Within r²SCAN+SOC, the neutral He interstitial in potassium lithium mercury fluoride KLiHgF6 (space group P312) (supercell size: 27 atoms, reference: pure elements) is found to have a formation energy of 0.12 eV.